Within r²SCAN, the (100) surface of YSi3 (I4/mmm) is found to have a γ_surf of 0.79 J m-2.
Within r²SCAN, the (001) surface of NiTi2O5 (Cmcm) is found to have a γ_surf of 0.97 J m-2.
The (211) surface plane of cubic barium nickelate (No. 201) (non-spin-polarized) was studied in r²SCAN (remark: may be polar), where its γ_surf equals 0.71 J m-2.
Within r2SCAN+rVV10, the (011) surface of Cs2TlSb7 (P-1) (remark: perhaps lowered by a distortion) is found to have a γ_surf of 0.16 J m-2.
The (010) surface plane of orthorhombic TiVO4 (No. 65) was studied in PBEsol, where its γ_surf equals 0.39 J m-2.
Within r²SCAN, the (211) surface plane of cubic Ca3BeO (No. 221) is found to have a γ_surf of 0.83 J m-2.
Within r²SCAN, the (20-21) surface plane of WC-type chromium monocarbide (No. 187) (non-spin-polarized) is found to have a γ_surf of 3.64 J m-2.
Within r2SCAN+rVV10, the (100) surface of LiLuMg18Se16S4 (P4/mmm) is found to have a γ_surf of 0.58 J m-2.
The (010) surface plane of orthorhombic LiPd3H4 (No. 55) was studied in r²SCAN (remark: perhaps lowered by a distortion), where its γ_surf equals 0.81 J m-2.
Within r2SCAN+rVV10, the (10-11) surface plane of trigonal Tl2W3Te7I6 (No. 157) is found to have a γ_surf of 0.14 J m-2.
Within r²SCAN, the (100) surface plane of cubic Tl3VSe4 (No. 217) is found to have a γ_surf of 0.18 J m-2.
Within PBEsol, the (210) surface plane of cubic Ca3AlO (No. 221) is found to have a γ_surf of 0.94 J m-2.